monoclinic hafnia, (W_Hf–Y_Hf) defect complex, charge -1, spin 1, about C1 symmetry, nucleus: Hf with 7 O at 2.04 to 2.24 Å, 3.4 Å from the atom with the most spin; PBEsol on HSE06 geometries (remark: hardly checked against measurements for such a metal; the isotropic part lacks core polarization); isotropic ¹⁷⁷Hf hyperfine coupling a: 9.87 MHz; axial ¹⁷⁷Hf hyperfine coupling b (A∥ = a + 2b): 0.29 MHz
hafnon (hafnium silicate), (P_Si–V_Si) defect complex, charge 0, spin 1/2, about C1 symmetry, nucleus: Hf with 8 O at 1.96 to 2.41 Å, 3.18 Å from the atom with the most spin; r2SCAN on HSE06 geometries (remark: the isotropic part lacks core polarization); isotropic ¹⁷⁷Hf hyperfine coupling a: -6.32 MHz; axial ¹⁷⁷Hf hyperfine coupling b (A∥ = a + 2b): -0.24 MHz